Computed values

[r2SCAN+rVV10] SrCaN (strontium calcium nitride) (P21/m, #11): compression modulus = 31 GPa
[r²SCAN] BaCuScSe3 (barium copper scandium selenide) (Cmcm, #63): compression modulus = 55 GPa
[r2SCAN+rVV10] Y3SiTe2 (Immm, #71): compression modulus = 67 GPa
[r2SCAN+rVV10] C14H20Cl2N4O4 (P-1, #2): compression modulus = 13 GPa
[r²SCAN] MgZn2O3 (magnesium zinc oxide) (P-3m1, #164): compression modulus = 184 GPa
[r2SCAN+rVV10] ScOCl (scandium oxide chloride) (Pmmn, #59): compression modulus = 40 GPa
[r²SCAN] Ca-Ni-In compound CaNi2In (Pmma, #51): compression modulus = 74 GPa
[r2SCAN+rVV10] Sn(NH3)2F4 (P21/c): compression modulus = 27 GPa
[r²SCAN] CaMg2CrN4 (calcium magnesium chromium nitride) (Pmn21, #31): compression modulus = 120 GPa
[r²SCAN] La3Al4Si6 (lanthanum aluminum silicide) (P-3m1, #164): compression modulus = 78 GPa
[r²SCAN] Ca2Rh4Ge3Sb (P-4m2, #115): compression modulus = 123 GPa
[r²SCAN] NiPt(CN)6 (nickel(II) hexacyanoplatinate(IV)) (Fm-3m, #225): compression modulus = 63 GPa
[r2SCAN+rVV10] Cd4SeS3 (Pmn21): compression modulus = 60 GPa
[r²SCAN] half-Heusler VRuSb: compression modulus = 176 GPa
[r²SCAN] Zn3InGaO6 (zinc indium gallium oxide) (R3m, #160): compression modulus = 167 GPa
[r²SCAN] Cu6GaSi (copper gallium silicide) (P-6m2, #187): compression modulus = 157 GPa